Calculated properties

formula & symmetry & system & theory & remark & result \\
\hline
zinc-blende SiGe & - & interstitial oxygen, an ordered alloy, charge 0, Cs symmetry, local vibrational mode: the highest of 2, mainly a stretch of Si-O & r²SCAN & - & vibrational frequency in the harmonic approximation 1029 cm⁻¹; harmonic frequency calculated in the 64-atom host supercell with one k-point 1028 cm⁻¹; harmonic frequency ω with the defect oxygen atom labeled as ¹⁸O instead of ¹⁶O 984 cm⁻¹; harmonic frequency with one ²⁸Si atom 1.61 Å from the defect's O replaced by ³⁰Si 1022 cm⁻¹ \\
amorphous InGaZnO_x (In/Ga/Zn molar ratio 5/1/3) & - & O atom (bonded to 2 In, 1 Ga and 1 Zn; 2.93 Å from the defect) at interstitial H (charge -1; as a hydroxyl; nearest metals Zn at 2.3 Å, Zn at 2.6 Å, Zn at 2.6 Å, In at 2.7 Å and Ga at 3.0 Å) & r²SCAN & such values missed their lab check; a learned potential made the glass; it may ionize in a larger cell; metals trap two of the electrons, and in HSE06 such forms are almost never as stable as charge +1; the sign means little, as η is near 1 & C_Q (e²qQ/h) of ¹⁷O 1.60 MHz; quadrupole asymmetry parameter η 0.97 \\
the gas-phase dissociation PdMe⁺ → Pd⁺ + CH3 & - & - & ωB97M-V//ωB97X-D3(BJ) & not checked against measurements & energy of dissociation at 0 K 2.11 eV \\
polar orthorhombic (Pca21) Hf$_{0.5}$Zr$_{0.5}$O$_{2}$ with Ti on 6.25% of the cation sites & - & clamped to the polar phase's (001) plane at +1% biaxial strain, in its own lowest orientation, one quasi-random Hf15Zr15Ti2O64 cell & HSE06 on r²SCAN+rVV10 geometries & not checked against measurements & energy of the highest filled state with respect to the polar Pca2_1 film's, with the anions as the alignment reference -0.01 eV; CBM relative to the polar Pca21 film's CBM, anion-aligned 0.01 eV \\
substitutional S on the N site at the 180° domain wall lying in the (10$\bar{1}$0) plane of wurtzite AlN & - & the zigzag inversion boundary IDB*, charge +1, one defect per 93 Å² of wall & LDA on r²SCAN+rVV10 geometries & not checked against measurements; uncorrected for its images' field, which can attract the wall & magnitude of the defect energy difference between the two domains 0.000 eV \\
GaN (gallium mononitride) & - & interstitial hydrogen complexed with an aluminum substitutional on gallium, charge -1, Cs symmetry, local vibrational mode: the 3rd highest of 6 & PBEsol at r²SCAN's lattice & - & vibrational frequency in the harmonic approximation 1223 cm⁻¹ \\
hydroxylated (0001) surface of α-Al$_{2}$O$_{3}$ with a bridging OH density of 15.3 nm⁻² & - & reaction O-H* + Si2Cl6 → O-Si(SiCl3)Cl2* + HCl (first ligand exchange; SiCl3 = trichlorosilyl), 1.37 nm² cell & ωB97M-V//r²SCAN+rVV10 & not checked against measurements; other bonds change too & E(separated products) − E(separated reactants) -0.71 eV; product-complex energy relative to the separated reactants (products adsorbed, not yet desorbed) -1.29 eV; product desorption energy 0.58 eV \\
Si(111) covered by 1 ML H (one per top Si atom) & - & etch step H(g) → H (on its neighbour Si), with none of the surface's bonds parted (the first reaction of H• near the Si-Si back bond of (*Si)3SiH), 1.15 nm² cell & RPBE//r²SCAN+rVV10 & not checked against measurements & ΔE$_{rxn}$ (separated reactants → product) -0.35 eV \\
surface step Al(CH$_{3}$)$_{3}$Cl* + Cu* ⟶ Al(CH$_{3}$)$_{2}$Cl* + Cu(CH$_{3}$)* on θ-CuAl$_{2}$(001) terminated by Al & - & - & r²SCAN+rVV10//rev-vdW-DF2 & the same calculation in rev-vdW-DF2 missed its lab check; the surface itself rearranges; the saddle is only one stage's, and another may be higher; DFT didn't follow the whole path & activation energy E$_{a}$ (reference: reactants adsorbed separately) 0.38 eV \\
shorted MIM structure with VN(001) plates and a (001)-oriented P4mm BaTiO$_{3}$ insulator & - & 17 cation planes thick, ending in BaO, rock-salt VN strained to fit the film, abrupt single-domain model & spin-polarized r²SCAN+rVV10 on geometries relaxed without spin & the same calculation in HSE06 missed its lab check; carriers spilled into the film in r2SCAN+rVV10, so barriers and fields reflect a pinned band edge, not the interface & Φ$_{n}$ (P pointing away from the interface) -0.40 eV; electron injection barrier at the electrode to which the polarization points 0.04 eV; hole Schottky barrier height with polarization pointing away from the interface 2.64 eV; E$_{F}$ − E$_{V}$ at the interface that the polarisation points towards 2.19 eV \\
gas-phase silylation Ru(EtCp)(dmpd) + SiH4 → Ru(EtCp)(SiH3) + Hdmpd & - & Hdmpd: 2,4-dimethyl-1,3-pentadiene, dmpd: 2,4-dimethylpentadienyl & r²SCAN-D4//ωB97X-D3(BJ) & not checked against measurements & molar reaction enthalpy Δ$_{r}$H at T = 298 K 213.0 kJ/mol \\
clean AlN(10-10) & - & reaction In(CH3)3(g) → In(CH3)2* + CH3* (dissociative adsorption; In(CH3)2 goes to the N atom and CH3 to the Al atom) at two bonded surface atoms (bare Al and bare N), 1.23 nm² cell & r²SCAN+rVV10 & not checked against measurements & reaction energy ΔE, separated reactants → product -2.63 eV \\
CH$_{3}$C(CH$_{3}$)O adsorbed on the W (110) facet & - & - & rev-vdW-DF2 & - & d$_{min}$(C–W), adsorbate C to surface W 2.19 Å; d$_{min}$(O–W), adsorbate O to surface W 2.12 Å; carbon–carbon bond length in the adsorbate 1.51 Å; C–O bond distance in the adsorbate 1.51 Å \\
amorphous InGaZnO4 (cooled at 3 K/ps) & - & O atom (bonded to 1 In and 2 Ga; 3.39 Å from the defect) at an O vacancy (charge 0; the missing O was bonded to 1 In, 1 Ga and 2 Zn; nearest metals Ga at 1.7 Å, Zn at 1.7 Å, In at 2.6 Å, Zn at 2.8 Å and Ga at 3.7 Å) & LAK on r²SCAN geometries & such values missed their lab check; a learned potential made the glass & C_Q (e²qQ/h) of ¹⁷O 4.90 MHz \\
Si nitride Si-N scission by HF (Si(NH$_{2}$)$_{2}$(OH)-NHSiH$_{3}$ cluster, aqueous phase) & - & 3 further explicit waters, etchant at 1 mol/L, associative path & ωB97M-V/SMD//B3LYP-D4 & this method missed its lab check; probably overstates the barrier, as another protonated group would leave first; ωB97M-V's Si-N barriers are far below those from measured etch rates & gas-phase electronic term ΔE‡_gas of the Gibbs energy of activation at 25 °C 133.6 kJ/mol; implicit solvation term in ΔG‡ (25 °C) -81.6 kJ/mol; ΔZPVE term in ΔG‡ (25 °C) -5.4 kJ/mol; thermal contribution to the activation enthalpy (excluding zero-point energy) at 25 °C -5.4 kJ/mol; entropic barrier −TΔS‡ at 25 °C 11.1 kJ/mol \\
the gas-phase dissociative electron attachment e⁻ + SnMe3(CH2tBu) → SnMe3⁻ + CH2tBu & - & - & B2GP-PLYP-D3(BJ)//ωB97X-D3(BJ) & not checked against measurements & 0 K thermochemical limit for the reaction 1.31 eV \\
a-InZnO (In:Zn = 1:1) & - & O atom (bonded to 3 In and 1 Zn; 2.46 Å from the defect) at an O vacancy holding two H (charge 0; as two H on metals; the missing O was bonded to 3 In and 1 Zn; nearest metals Zn at 1.9 Å, In at 2.1 Å, In at 2.2 Å, In at 2.7 Å and Zn at 3.2 Å) & r²SCAN & such values missed their lab check; a learned potential made the glass & C_Q (e²qQ/h) of ¹⁷O 1.36 MHz; quadrupole asymmetry parameter η 0.67 \\
(0001) surface of β-Si$_{3}$N$_{4}$ bearing 6.0 NH$_{2}$ and 6.0 NH per square nanometer & - & band of the scissor of NH2 bonded to Si (7 modes per cell) at the reacting site before the step N-H* + MoF6 → N-MoF5* + HF, 1.5 nm² cell & PBEsol & not checked against measurements; rough, from few k-points & absolute IR intensity A per cell (E ∥ surface, both directions summed) 68 km/mol \\
hcp Ru(0001) / Y-terminated C15 Al2Y(111) junction & - & listed from the bottom up, matched at 4:1 surface cells, strained by up to 1.3%, close-packed rows parallel & PBEsol + Landauer transport & the same calculation in r2SCAN missed its lab check on sharp joins of pure metals; an idealized interface & areal resistance 2.50 fΩ m²; electron reflection coefficient R (mean), bottom Ru side incidence 84.8 %; mean electron reflection probability for incidence from the upper Al$_{2}$Y 40.7 %; Landauer conductance per unit cross-sectional area 0.2505 ×10¹⁵ S/m² \\
AlAs (aluminium arsenide) & - & arsenic–aluminum divacancy, in its lowest form at each charge & HSE06 & not checked against measurements & change in defect formation energy at -1.5% volumetric strain under hydrostatic deformation, charge state 0 -12 meV; change in defect formation energy at +1.5% volumetric strain under hydrostatic deformation, charge state 0 -10 meV; strain-induced change in formation energy of the defect in charge state 0, most favourable orientation, (001) biaxial strain of -2% -77 meV; strain-induced change in formation energy of the defect in charge state 0, most favourable orientation, (001) biaxial strain of +2% -67 meV; E$_{form}$(ε = -1%) − E$_{form}$(ε = 0), uniaxial σ ∥ [110], q = 0, lowest-energy orientation -24 meV; E$_{form}$(ε = +1%) − E$_{form}$(ε = 0), uniaxial σ ∥ [110], q = 0, lowest-energy orientation -24 meV \\
addition MoO$_{2}$Br$_{2}$(g) + SiH$_{2}$Cl$_{2}$(g) → MoO(SiH$_{2}$ClO)Br$_{2}$Cl(g) & - & - & ωB97M-V//ωB97X-D3(BJ) & not checked against measurements & activation enthalpy at 298 K relative to the separated reactants on the singlet surface 77.3 kJ/mol \\
gas-phase dissociative electron attachment e⁻ + Ta(O)H(OiPr)2 → Ta(O)H(OiPr)⁻ + OiPr & - & - & ωB97M-V//ωB97X-D3(BJ) & not checked against measurements & 0 K thermochemical limit for the reaction 4.38 eV \\
C (carbon) & No. 227 & interstitial hydrogen complexed with tin at a substitutional site, charge +1 & r²SCAN & such values missed their lab check & initial-state C 1s core-level binding energy shift relative to the pristine crystal for an atom 0.5 Å from the defect center 0.67 eV; C 1s binding-energy shift from the defect-free crystal in the initial-state approximation (average of 2 atoms 1.6 Å from the defect center) 1.59 eV; initial-state C 1s core-level binding energy shift relative to the pristine crystal for an atom 1.7 Å from the defect center 1.58 eV; C 1s binding-energy shift from the defect-free crystal in the initial-state approximation (average of 3 atoms 2.6 Å from the defect center) 1.12 eV; C 1s binding-energy shift from the defect-free crystal in the initial-state approximation (average of 3 atoms 2.8 Å from the defect center) -0.37 eV; initial-state ΔE$_{B}$(C 1s), defective minus perfect crystal, for a single atom 3.0 Å from the defect centre (lower signed value of 2 site types there) 0.80 eV \\
scission of NH$_{2}$* into NH* and H* on the (011) face of IrSi terminated by Si (axes b < a < c) & - & - & r²SCAN+rVV10//rev-vdW-DF2 & not checked against measurements & reaction energy with each species adsorbed separately 0.96 eV \\
polar dissociation of an isolated Rh(CO)$_{4}$ molecule to Rh(CO)$_{3}$⁻ and CO⁺ by electron impact & - & - & ωB97M-V//ωB97X-D3(BJ) & not checked against measurements & 0 K thermochemical limit for the reaction 12.89 eV \\
o-hafnium(IV) oxide & No. 29 & missing hafnium atom complexed with a fluorine substitutional on oxygen, in its lowest form at each charge & HSE06 & not checked against measurements & variation in defect formation energy with Fermi level at the top of the valence band, charge state -3, isotropic volume change of -1.5% 150 meV; variation in defect formation energy with Fermi level at the top of the valence band, charge state -3, isotropic volume change of +1.5% -157 meV; change in defect formation energy at -2% biaxial strain in the (001) plane for charge state -3, with the Fermi level at the VBM 4 meV; change in defect formation energy at +2% biaxial strain in the (001) plane for charge state -3, with the Fermi level at the VBM -219 meV; formation energy change ΔE$_{form}$ at the VBM for defect charge -3 (uniaxial stress ∥ [100], -1% strain) -26 meV; formation energy change ΔE$_{form}$ at the VBM for defect charge -3 (uniaxial stress ∥ [100], +1% strain) 15 meV \\
SiHOC(CH$_{3}$)(CHC(CH$_{3}$)(O))* → acac* + SiH* on Rh(211) & - & acac: acetylacetonate & rev-vdW-DF2 & not checked against measurements; a bond is so stretched that an adsorbate may be little more than its pieces & reaction energy with each species adsorbed separately -0.43 eV \\
F in an interstitial site at the commensurate MoSi$_{2}$(110)/TiN(111) interface, MoSi$_{2}$ in its tetragonal form and TiN with N termination & - & one solute atom per 0.71 nm², matched at 4:9 surface cells, rotated by 0.1°, TiN strained by 0.9% and 0.6% & RPBE & not checked against measurements; an idealized interface, with no sites tried inside the TiN & segregation energy at the most stable site, relative to an interstitial site in bulk MoSi$_{2}$ (negative = favourable) -5.14 eV \\
uncovered (111) face of aluminum & - & band of the Al-Cl stretch of Cl bonded to Al and Mo (mixed with the motion of the slab's own bonds; 3 modes per cell) at the reacting site after the step MoOCl4 → MoOCl3* + Cl*, 1.1 nm² cell & PBEsol & not checked against measurements; the product may have lower forms & infrared band strength per cell for out-of-plane polarisation 11 km/mol \\
bare Ir(111) & - & C atom (in C10H8Ru; bonded to H, 2 C and Ru; C-C 1.42 to 1.45 Å, C-Ru 2.21 Å; one of 4 alike) of reacted RuCp2 (split into C10H8Ru (on Ir) and 2 × H (on Ir)), coverage 0.98 per nm² & r²SCAN+rVV10 & other products may be lower & r(C-H) 1.08 Å; height z (z = 0 at the top heavy atom of the adsorbate-free surface) 2.9 Å \\
Ge(001)-(2×1) with all other surface sites capped by Cl & - & reaction Si2H6(g) → SiH3* + SiH3* (dissociative adsorption) at the two atoms of one dimer (bare Ge and bare Ge), 2.56 nm² cell & r²SCAN+rVV10 & - & d(Si–Ge) in the product (shorter of the two new bonds) 2.39 Å; larger of the two new silicon–germanium bond lengths in the product structure 2.39 Å \\
clean RuAl(110) surface & - & surface Ru atom (bonded to 6 Al and 4 Ru, and to F of the adsorbate; level with the adsorbate-free surface's top heavy atom) beside reacted ClF3 (split into Cl (on Al and Ru), F (on Al and Ru) and 2 × F (on Al)), coverage 1.00 per nm² & r²SCAN ΔSCF on r²SCAN+rVV10 geometries & its lab check passed, but had no case like this; its calibration, in a metal, may not carry over; other products may be lower & Ru 3d5/2 BE (vs. E$_{F}$, one-point calibration to experiment) 278.47 eV \\